Computed values

| Formula | Space group | System | Functional | Remark | Surface energy σ [J/m^2] |
|---|---|---|---|---|---|
| wurtzite LiCl(10-10) slab | - | 10.2 Å film | r2SCAN | doubtful: it includes the strain energy of another functional's geometry | 0.25 |
| MoGeSi | I4mm | (110) surface, 9.2 Å film | PBEsol | - | 2.18 |
| Zr3Al | P63/mmc | (0001) surface, 7.5 Å film | WC | doubtful: it includes the strain energy of another functional's geometry | 1.87 |
| ordered GaP0.5Sb0.5(11-20) slab | #166 | 3.7 Å film | PET-OMat-S (machine-learned potential) | - | 0.35 |